{"formula": "FeMgO₆V₂", "sg": "P1", "xc": "PBE+U", "computed gap between filled and empty bands at the mesh's k-points, which can be wider than the band gap (0 if under 0.1 eV) [eV]": 0.98}